Calculated properties

## reaction BH$_3$(AsH$_3$)⁺(g) → BH$_3$⁺(g) + AsH$_3$(g)
ωB97M-V//ωB97X-D3(BJ) results
remark: not checked against measurements
energy of dissociation at 0 K: 2.95 eV

## adsorbate-free Co(0001) surface, ordered monolayer of the amine C4H11N (R-NH2 → RNH2*, R = butyl)
BEEF-vdW on rev-vdW-DF2 geometries results
remark: not checked against measurements; a small difference, which magnifies errors
energy change per molecule added on taking the packing density from 3.81 to 4.76 per nm² (negative if energy is released): -1.2 eV
energy change per molecule added on taking the packing density from 4.76 to 5.44 per nm² (negative if energy is released): 0.5 eV

## c-C(CCH$_2$)CCHCHCH on NiAl(110) with mixed Al/Ni termination
optB88-vdW//rev-vdW-DF2 results
remark: the same calculation in rev-vdW-DF2 missed its lab check
formation energy ΔE$_f$ with respect to gaseous CH$_4$ and H$_2$: 8.43 eV

## monoclinic zirconium dioxide, Si incorporated on the Zr sublattice paired with F at an interstitial site (Si$_{Zr}$–F$_{i}$), in the q = -1 charge state
r²SCAN results
remark: such values missed their lab check, which had only other elements
initial-state Zr 3d core-level binding-energy shift relative to the perfect crystal (single atom 3.4 Å from the defect center, lower value of the 2 inequivalent sites at that distance): -0.24 eV
initial-state Zr 3d core-level binding energy shift relative to the pristine crystal for an atom 3.4 Å from the defect center (higher value of 2 inequivalent site types at that distance): 0.05 eV
Zr 3d E$_B$(defective) − E$_B$(pristine) in the initial-state picture for an atom 3.5 Å from the defect centre: -0.28 eV
Zr 3d E$_B$(defective) − E$_B$(pristine) in the initial-state picture for an atom 3.6 Å from the defect centre: -0.25 eV
Zr 3d E$_B$(defective) − E$_B$(pristine) in the initial-state picture for an atom 3.7 Å from the defect centre: -0.28 eV

## amorphous In-Ga oxide (In:Ga = 3:1), O atom (bonded to 4 In; 2.94 Å from the defect) at an O vacancy holding one H (charge +1; as H on metal; the missing O was bonded to 1 In and 2 Ga; nearest metals Ga at 1.7 Å, In at 2.2 Å, Ga at 2.4 Å, Ga at 2.7 Å and Ga at 3.5 Å)
LAK on r²SCAN geometries results
remark: such values missed their lab check; a learned potential made the glass
C_Q(¹⁷O): 2.52 MHz

## gas-phase dissociative electron attachment e⁻ + GaCl2(SMe) → GaCl2⁻ + SMe
CCSD(T)//ωB97X-D3(BJ) results
remark: not checked against measurements
thermodynamic energy threshold E$_{thr}$ at 0 K: 0.24 eV

## bond-breaking step NH$_3$* → NH$_2$* + hydrogen adatom on molybdenum (110) with a preadsorbed CH$_2$CHCH$_2$ density of 2.7 nm⁻², simulation cell of 1.12 nm² in the surface plane
rev-vdW-DF2 results
remark: the barrier may be too high, as the path starts above the reactants' lowest state
N-H separation at the saddle point for the dissociating bond: 1.36 Å
ν‡ (magnitude of the imaginary frequency, fixed slab): 1259 cm^-1
Q$_{ads}$^TS (Bader, net): -0.32 e
E$_{ZPE}$(TS) − E$_{ZPE}$(IS): -0.17 eV

## tetragonal (P42/nmc) Hf0.5Zr0.5O2 with Ti on 37.5% of the cation sites, stress-free, one quasi-random Ti12Hf10Zr10O64 cell
GGA-PBEsol results
remark: the same calculation in r2SCAN+rVV10 missed its lab check; the tetragonal cell is distorted, and is tetragonal only on average
relative energy with respect to the monoclinic phase: 65.6 meV per formula unit

## amorphous InGaZnO4 of low density (5.53 g/cm³), Zn atom (with a share of the trapped electrons; neighbours O at 1.97, 2.06 and 2.09 Å; nearest metal In at 2.58 Å; 2.43 Å from the defect) at interstitial H (charge -1; as a hydroxyl; nearest metals Zn at 2.4 Å, Zn at 2.5 Å, Zn at 2.7 Å, In at 3.2 Å and Ga at 3.3 Å)
LAK ΔSCF on r²SCAN geometries results
remark: not checked against measurements; a learned potential made the glass; it may ionize in a larger cell; metals trap two of the electrons, and in HSE06 such forms are almost never as stable as charge +1; includes a lasting rearrangement of the glass; without the cell's charged background, about 0.2 eV higher per unit of positive charge
XPS chemical shift ΔE$_b$ of the Zn 2p level relative to its mean in the defect-free film: -0.20 eV

## amorphous indium gallium zinc oxide with an atomic ratio of In:Ga:Zn = 4:1:1, In atom (bonded to 5 O; to 6 O without the defect; 2.55 Å from the defect) at an O vacancy holding one H (charge -1; as H on metal; the missing O was bonded to 3 In and 1 Zn; nearest metals Ga at 1.7 Å, In at 1.7 Å, In at 2.5 Å, In at 2.9 Å and Zn at 3.2 Å)
r²SCAN results
remark: such values missed their lab check, which had only other elements; a learned potential made the glass; metals trap two of the electrons, and in HSE06 such forms are almost never as stable as charge +1
¹¹⁵In quadrupolar coupling constant C_Q: 401 MHz
quadrupole asymmetry parameter η: 0.48

## amorphous indium gallium zinc oxide with an atomic ratio of In:Ga:Zn = 1:3:6, Ga atom (neighbours O at 1.80, 1.83 and 1.85 Å; H at 1.66 Å; nearest metal Zn at 3.09 Å; 1.66 Å from the defect) at an O vacancy holding two H (charge 0; as two H on metals; the missing O was bonded to 1 In, 1 Ga and 2 Zn; nearest metals Ga at 1.8 Å, Zn at 1.8 Å, Zn at 2.5 Å, In at 2.9 Å and Zn at 3.5 Å)
r²SCAN ΔSCF results
remark: not checked against measurements; a learned potential made the glass; includes a lasting rearrangement of the glass
XPS chemical shift ΔE$_b$ of the Ga 2p level relative to its mean in the defect-free film: 0.02 eV

## gas-phase dissociative ionization e⁻ + Hf(NMe2)(OH)2 → Hf(OH)2⁺ + NMe2 + 2 e⁻
PBE0-D3(BJ)//ωB97X-D3(BJ) results
remark: not checked against measurements
thermodynamic energy threshold E$_{thr}$ at 0 K: 10.21 eV